Ni3InTe2 (space group I4/mmm, #139) was studied in r2SCAN, where its plasma frequency equals 4.20 eV, its rms Fermi velocity equals 5.42 ×10⁵ m/s, its resistivity times mean free path equals 16.1 ×10⁻¹⁶ Ω m², its lowest plasma frequency equals 2.94 eV, its highest plasma frequency equals 4.70 eV and its resistivity times mean free path along best axis equals 12.8 ×10⁻¹⁶ Ω m².

Within r2SCAN, Y2MgRhO6 (space group P21/c) is found to have a mean spins with what they induce (Rh) of 1 μB.

LaYPd4 (space group Cmcm, #63) was studied in r2SCAN, where its states at the Fermi level equals 0.28 per eV per atom.

Within r2SCAN, SrAu4Zn2Al (space group R-3m, #166) is found to have an interband ε2 (0.5 eV) of 49, an interband ε2 (0.75 eV) of 65, an interband ε2 (1 eV) of 36, an interband ε2 (1.25 eV) of 28, an interband ε2 (1.5 eV) of 21 and an interband ε2 (2 eV) of 19.

Within r2SCAN+rVV10, KCaI3 (space group Cmcm, #63) is found to have a mean Bader charge (K) of 0.84 e, a mean Bader charge (Ca) of 1.53 e and a mean Bader charge (I) of -0.79 e.

Within r2SCAN, Y6Ru5Rh (space group Immm, #71) is found to have a wavelength (dip in reflectance) of 420 nm and a reflectance (dip in reflectance) of 35 %.

BiNb4Se8 (space group Imm2, #44) was studied in r2SCAN, where its plasma frequency equals 1.49 eV, its rms Fermi velocity equals 2.29 ×10⁵ m/s, its resistivity times mean free path equals 67.9 ×10⁻¹⁶ Ω m², its lowest plasma frequency equals 0.92 eV, its highest plasma frequency equals 2.15 eV and its resistivity times mean free path along best axis equals 37.6 ×10⁻¹⁶ Ω m².

BaCu3In3 (space group Pmmn) was studied in r2SCAN, where its colour CIELAB (L*) equals 79, its colour CIELAB (a*) equals 5, its colour CIELAB (b*) equals -1 and its colour CIELAB (C*) equals 5.

Y3CuSe6 (space group P2_1/m, #11) was studied in r2SCAN, where its mean Bader charge (Y) equals 1.95 e, its mean Bader charge (Cu) equals 0.30 e and its mean Bader charge (Se) equals -1.03 e.

Cs3MnCl6 (space group I4/mmm, #139) was studied in r2SCAN+U+rVV10, where its formation energy equals -1.87 eV per atom.

Within r2SCAN, Sc4FePt3 (space group P4/mmm, #123) is found to have a theoretical band gap of 0.00 eV.

Rb2KTiOF5 (space group I4mm) was studied in HSE06, where its theoretical band gap equals 6.19 eV.